DFT results

Q: What does rev-vdW-DF2 give for CH3-covered Rh(100) (slab cell with a surface area of 1.16 nm²) (remark: a forced packing, past saturation)?
A: The work function Φ at 11.2 nm⁻² is 4.59 eV and the Bader net charge per adsorbed species (mean) at 11.2/nm² is -0.16 e.

Task: estimate the r2SCAN+rVV10//rev-vdW-DF2 result for the reaction Ru(C2H5)Cp(CO)2* → Ru(C2H5)(CO)2* + (Cp)* on Ru(0001) precovered with 3.8 NH per nm² (slab cell with a surface area of 1.59 nm²) (remark: the same calculation in rev-vdW-DF2 missed its lab check on clean surfaces' barriers; DFT didn't follow the whole path).
Answer: intrinsic activation energy of the surface step, from the adsorbed reactant 0.61 eV and saddle-point energy with respect to the gaseous reactant -2.15 eV

Q: What does LAK ΔSCF on r2SCAN geometries give for an In atom (neighbours O at 2.03, 2.07, 2.15, 2.21 and 2.33 Å; nearest metal In at 3.10 Å; 2.47 Å from the defect) at an O vacancy (charge +2; the missing O was bonded to 3 In; nearest metals In at 1.9 Å, In at 2.2 Å, In at 2.5 Å, In at 3.0 Å and In at 3.2 Å) in non-crystalline In-Zn oxide of metal composition In:Zn = 2:1 (remark: not checked against measurements; a learned potential made the glass; without the cell's charged background, about 0.2 eV higher per unit of positive charge)?
A: The In 3d binding energy relative to the average for indium in the defect-free film is 0.25 eV.

Q: What does PBEsol on HSE06 geometries give for a pair made of vanadium substituting for Si and F substituting for C in 4H-SiC (4H polytype, charge +3, spin 1/2, on the quasi-cubic site of C and the quasi-cubic site of Si, about C1 symmetry, nucleus: V with 4 C at 1.89 to 2.18 Å and 3 Si at 2.56 to 2.62 Å, part of the defect and with the most spin) (remark: transition-metal guests' couplings missed their lab check; the orbital term is left out, and may be large)?
A: The A_iso(⁵¹V) is -79.1 MHz and the ⁵¹V anisotropic hyperfine coupling constant b (A_∥ = A_iso + 2b) is -75.0 MHz.

Task: estimate the r2SCAN with HSE06 band edges result for vanadium (V, which isn't a vacancy) on Al's site in InAl7N8 (space group Cm) (an ordered alloy, on the 4b site with 4 N neighbours at a mean 1.90 Å) (remark: this method missed its lab check on levels).
Answer: zero-phonon line for hole capture in charge state 0 2.48 eV, relaxation energy for hole capture in charge state 0 0.71 eV, mean phonon energy of the q → q + 1 hole-capture transition with q = 0 83 meV, Huang–Rhys factor S (lower bound, hole capture, q = 0) 8.6, classical hole capture barrier (q = 0) 1.12 eV and emission FWHM at room temperature for hole capture in charge state 0 0.59 eV

Task: estimate the rev-vdW-DF2 result for an ordered monolayer of the thiol C11H22S (R-SH → RS* + H*, R = undec-10-enyl, H* on a surface anion) on bare monoclinic HfO2(001) substrate (3.79 × 10¹⁴ molecules/cm², 1 per cell) (remark: this kind of calculation missed its lab check; such tilts were far too large).
Answer: angle between the chain axis and the surface normal 48 degrees

Task: estimate the DFT-r2SCAN result for the rearranged defect that started as N on the Zr site in Zr4Al3 (space group P6/mmm) (starting from the Zr site at Wyckoff position 2e) (remark: not checked against measurements; a host atom left its site as it relaxed; it's magnetic in only some functionals).
Answer: ΔE_f relative to the most stable N site (Zr-rich limit set by E_f = 0 for a native defect) 2.23 eV, ΔE_f relative to the most stable N site (Al-rich limit set by E_f = 0 for a native defect) 0.90 eV and relative formation energy of N (most stable site = 0) at chemical potentials midway between the two limits 1.56 eV

Q: What does RPBE ΔSCF on r2SCAN+rVV10 geometries give for an N atom (in C2H6N; bonded to 2 C, and to 2 Pt of the surface) of the adsorbed product of the step Ti(NMe2)4 → Ti(NMe2)3* + NMe2* on clean Pt(111) surface (coverage = 0.94/nm2) (remark: not checked against measurements; the program warned about the relaxation's electronic state; the product may have lower forms)?
A: The N 1s BE shift vs. N bonded to 2 C and Ti in Ti(NMe2)4(g) (adsorbate-free surface WF added) is 1.31 eV.